| formula | space group | case | method | formation enthalpy [eV] |
|---|---|---|---|---|
| VMo3Ga2C2 | P3m1 | neutral C-site vacancy (next to 6 Mo), 32-atom supercell, elemental reference states | r²SCAN | 0.0 |